Computed values

LDA run on Ti3ZnC in R-3m, #166 finished: calculated band gap Eg = 0.0 eV
r2SCAN+D3(BJ)-ATM run on SrRuSb2 (1 0 0) surface in P4/nmm, #129, film 4.4 angstroms in thickness finished: VBM depth below vacuum = 4.2 eV
r2SCAN+D3(BJ) run on Mo2Re2S5Te2Se in Pm, #6 finished: atomic volume = 20 A^3/atom
PET-OMat-S (machine-learned potential) run on HfNbAg (1 0 0) surface in P4/nmm, #129, film 8.5 angstroms in thickness finished: surface energy per unit area = 1.8 J/m²
PBEsol run on CaYSc2Se4 in P2/m, #10, neutral Y self-interstitial, 32-atom simulation cell finished: near-Fermi-level density of states (DOS, window half-width ≈ 0.4 eV) = 0.522 states/eV per atom
mBEEF run on TeAsCl in P63mc, #186, 2D sheet, 2 monolayers finished: hole effective mass (harmonic mean over directions) = 0.891 m0
HSE06 run on VCo4Ga3, (100) slab, t_film ≈ 8 Å, surface ∥ parent {110}_cubic, outermost Co → Ru finished: calculated band gap Eg = 0.0 eV
r2SCAN+rVV10 run on VNiGa (1 1 0) surface in I4mm, #107, film 11.3 angstroms in thickness finished: work function Φ = 4.6 eV
LDA run on HfZrV4 in F-43m, neutral Hf vacancy, 24-atom cell, from the pure elements (remark: doubtful: it includes the strain energy of another functional's geometry) finished: ΔEf = 3.4 eV
PBEsol run on Y2ZnAl (1 1 0) surface in P4/mmm, #123, film 7.5 angstroms in thickness finished: work function Φ = 3.7 eV
MS2 run on Fe6Al3InSi6 in P1, #1 (remark: doubtful: it includes the strain energy of another functional's geometry) finished: heat of formation = -0.3 eV atom⁻¹
PBEsol run on La8P4Se2S in C2/m, #12 finished: transverse wave speed cT in a polycrystalline solid = 2.613 km s⁻¹, θD from elastic constants = 285.1 K
rVV10 run on ZrMo2Se4Te2 in Cm, #8, 2D sheet, 2 monolayers finished: near-Fermi-level density of states (DOS, window half-width ≈ 0.2 eV) = 0.515 states/eV per atom
r2SCAN run on Ta4TiC5 in R-3m, #166 finished: near-Fermi-level density of states (DOS, window half-width ≈ 0.4 eV) = 0.295 states/eV per atom
DD-r2SCANH run on Ga8N7P in Cm finished: calculated largest gap near EF = 2.220 eV, calculated HOMO-LUMO gap = 2.220 eV
r2SCAN run on Ca3W2N6, (101) slab, roughly 8 angstroms thick, using the ordered phase's crystallographic axes finished: VBM depth below vacuum = 4.4 eV